{"formula": "Sc4ZrN5", "sg": "Immm, orthorhombic", "case": "(010)-oriented surface", "xc": "r²SCAN", "E_vac − EF [eV]": 2.37}
{"formula": "ScRu2B2", "sg": "Fddd, orthorhombic", "case": "(110)-oriented surface", "xc": "r²SCAN", "E_vac − EF [eV]": 4.98}
{"formula": "SmRuGe", "sg": "Pnma", "case": "(201) surface", "xc": "r²SCAN", "E_vac − EF [eV]": 3.51}
{"formula": "Co3Sn7", "sg": "Im-3m", "case": "(310) surface, no spin", "xc": "r²SCAN", "E_vac − EF [eV]": 4.32}
{"formula": "Ta5WCrC5", "sg": "Cmmm, orthorhombic", "case": "(100)-oriented surface", "xc": "r²SCAN", "E_vac − EF [eV]": 4.02}
{"formula": "Zr4MoGe3", "sg": "I4/mcm, tetragonal", "case": "(001)-oriented surface", "xc": "r²SCAN", "E_vac − EF [eV]": 3.77}
{"formula": "NaCaPt6Au2B2", "sg": "P6/mmm, hexagonal", "case": "(10-12)-oriented surface", "xc": "r²SCAN", "E_vac − EF [eV]": 4.71}
{"formula": "Rb6Cu3MnTa2Se4S8", "sg": "Fddd, orthorhombic", "case": "(011)-oriented surface", "xc": "r²SCAN", "E_vac − EF [eV]": 3.17}
{"formula": "Rh5Ge3", "sg": "Pbam, orthorhombic", "case": "(010)-oriented surface", "xc": "r²SCAN", "E_vac − EF [eV]": 4.58}
{"formula": "Sc2Co3Al", "sg": "P63/mmc, hexagonal", "case": "(10-10)-oriented surface", "xc": "r²SCAN", "E_vac − EF [eV]": 3.51}
{"formula": "W2Tc3", "sg": "P42/mnm, tetragonal", "case": "(201)-oriented surface", "xc": "r²SCAN", "E_vac − EF [eV]": 4.49}
{"formula": "FeIrSi", "sg": "Pnma, orthorhombic", "case": "(210)-oriented surface", "xc": "r²SCAN", "E_vac − EF [eV]": 4.87}
{"formula": "BaIrO2", "sg": "Cmcm", "case": "(221) surface", "xc": "r²SCAN", "E_vac − EF [eV]": 3.15}
{"formula": "L12 Ni3Ge", "case": "(111)-oriented surface", "xc": "r²SCAN+rVV10", "E_vac − EF [eV]": 4.99}
{"formula": "Ag4Cd2Al3", "sg": "R-3m", "case": "(0001) surface", "xc": "GGA-PBEsol", "E_vac − EF [eV]": 4.38}
{"formula": "Ta2CS", "sg": "P63/mmc, hexagonal", "case": "(0001)-oriented surface", "xc": "r²SCAN", "E_vac − EF [eV]": 5.20}
{"formula": "FeNi2Ir2", "sg": "R-3m, rhombohedral", "case": "(0001)-oriented surface", "xc": "r²SCAN", "E_vac − EF [eV]": 5.62}
{"formula": "ZrW2B3", "sg": "Cmcm, orthorhombic", "case": "(113)-oriented surface", "xc": "r²SCAN", "E_vac − EF [eV]": 4.27}
{"formula": "LuNi4As2", "sg": "P42/mnm, tetragonal", "case": "(201)-oriented surface, treated as non-magnetic", "xc": "r²SCAN", "E_vac − EF [eV]": 4.32}
{"formula": "Sc2C", "sg": "P-3m1", "case": "(01-12) surface", "xc": "r²SCAN", "E_vac − EF [eV]": 3.13}
{"formula": "UHf3C4", "sg": "Cmmm, orthorhombic", "case": "(201)-oriented surface", "xc": "r²SCAN", "E_vac − EF [eV]": 3.10}
{"formula": "La6(NH2)2As5", "sg": "C2/m", "case": "(001) surface", "xc": "r²SCAN+D4", "E_vac − EF [eV]": 1.42}
{"formula": "Sr2La2As3", "sg": "R-3m, rhombohedral", "case": "(0001)-oriented surface", "xc": "r²SCAN+rVV10", "E_vac − EF [eV]": 2.98}
{"formula": "D019 yttrium trialuminide", "sg": "P63/mmc, hexagonal", "case": "(20-21)-oriented surface", "xc": "r²SCAN", "E_vac − EF [eV]": 4.04}